Simulation summary

We ran DFT-r2SCAN on a neutral Nb antisite on the Cr site in CrNb3 (#225) (supercell of 32 atoms) and found that its average outward displacement of the defect's nearest neighbors is 0.062 angstrom and its maximum change in position of a host atom is 0.062 angstrom.
When a neutral Ni vacancy in Sc2Ni3Si (P63/mmc) (36-atom cell) is calculated with DFT-r2SCAN, the average outward displacement of the defect's nearest neighbors is 0.011 angstrom and the maximum change in position of a host atom is 0.050 angstrom.
We ran DFT-r2SCAN on a neutral H monovacancy in IrK2RbH6 (#225) (supercell of 30 atoms) and found that its average outward displacement of the defect's nearest neighbors is -0.021 angstrom and its maximum change in position of a host atom is 0.384 angstrom.
When a neutral Nb vacancy in NbPtPd4 (Cmmm) (36-atom cell) is calculated with DFT-r2SCAN, the average outward displacement of the defect's nearest neighbors is 0.001 angstrom and the maximum change in position of a host atom is 0.084 angstrom.